Computed values

formula & space group & system & method & γ_surf [J m⁻²] \\
\hline
(010) IrPd2 surface & Cmmm & d_slab = 11.6 Å & DFT (PBE) & 2.44 \\